First-principles data

Crystal  Space group  System  Functional  Remark  Result
Co$_{3}$Ni(11$\bar{2}$0)  R$\bar{3}$m  film thickness 3.7 Å  r2SCAN+rVV10  -  near-Fermi-level density of states (DOS, window half-width ≈ 0.2 eV) 0.887 states/eV per atom; near-E$_{F}$ spin polarization -71.19 %; maximum site-projected spin moment 2.130 μB
chromium gallium carbide  R3m  -  PET-OMat-S (machine-learned potential)  -  elastic modulus C$_{44}$ 118.8 GPa; Poisson's ratio ν$_{H}$ in the Hill approximation 0.221; longitudinal sound velocity v$_{l}$ (polycrystalline) 6.830 km/s; polycrystalline shear wave velocity 4.087 km/s; Debye temperature derived from elastic moduli 602.6 K
Hf$_{2}$MnRh  -  (110)-oriented film, thickness ≈ 9 Å  DFT-LDA  -  work function φ 4.09 eV
monoclinic europium orthoniobate  -  Hf substitutional on Eu, sublattice concentration 1/4  r²SCAN  -  near-Fermi-level density of states (DOS, window half-width ≈ 0.4 eV) 0.193 states/eV per atom; near-E$_{F}$ spin polarization 100 %; total spin moment m$_{s}$ of the cell 19 μB; maximum site-projected spin moment 6.097 μB
RaWF6  R-3m  -  HSE  doubtful: it includes the strain energy of another functional's geometry  E$_{form}$ -2.97 eV/atom
Cd$_{4}$Zn$_{2}$Se$_{5}$Te  P3m1  P substitutional on Se (site 2 of 5), sublattice concentration 1/15  r2SCAN+rVV10  -  substitution energy E$_{sub}$ 1.95 eV
cesium octahydrotriborate  Cmcm  Si substitutional on B (5-fold site), sublattice concentration 1/18  r²SCAN  -  total spin moment m$_{s}$ of the cell 1 μB; maximum site-projected spin moment 0.062 μB
Pt7SnSb2  I4/mmm  -  GGA-PBEsol  -  elastic modulus C$_{33}$ 253.2 GPa; elastic modulus C$_{44}$ 65.69 GPa; Poisson's ratio ν$_{H}$ in the Hill approximation 0.352; longitudinal sound velocity v$_{l}$ (polycrystalline) 4.161 km/s; polycrystalline shear wave velocity 1.986 km/s; Debye temperature derived from elastic moduli 254.5 K
HfTiMoNi  P4mm  neutral vacant Ti site, 32-atom supercell, elemental reference states  optPBE-vdW  doubtful: it includes the strain energy of another functional's geometry  ΔE$_{f}$ 2.93 eV
Na$_{2}$AgSbBr$_{6}$  R3  S substitutional on Br (site 1 of 2), sublattice concentration 1/24  r2SCAN+D3(BJ)  -  theoretical largest energy gap near the Fermi level 1.932 eV; theoretical energy separation between the highest filled and lowest empty states 0.000 eV
thortveitite-type scandium disilicate  -  Mn substitutional on Sc, sublattice concentration 1/6  GGA-PBEsol  -  theoretical energy separation between the highest filled and lowest empty states 0.740 eV
Co$_{3}$Zn(11$\bar{2}$0)  P$\bar{6}$m2  film thickness 6.3 Å  GGA-PBEsol  -  surface energy γ 2.41 J/m²
InGa$_{4}$Sb$_{5}$(100)  I$\bar{4}$  film thickness 4.9 Å  HSE  -  ⟨d$_{NN}$⟩ 2.799 Å; distance between the top and bottom atomic planes of the slab 4.328 Å; separation of the closest pair of atoms 2.681 Å
LaPd$_{2}$SbP  Cmme  Ag substitutional on Pd (5-fold site), sublattice concentration 1/12  HSE  -  substitution energy E$_{sub}$ 1.78 eV
NbNi5  F-43m  Au substituting for Ni (16-fold site), 5% Au  GGA-PBEsol  -  near-Fermi-level density of states (DOS, window half-width ≈ 0.4 eV) 0.856 states/eV per atom
Ti$_{4}$VAl$_{2}$C$_{3}$  R$\bar{3}$m  Cl substitutional on C (next to 3 Ti and 3 V), sublattice concentration 1/12  GGA-PBEsol  -  near-Fermi-level density of states (DOS, window half-width ≈ 0.4 eV) 0.444 states/eV per atom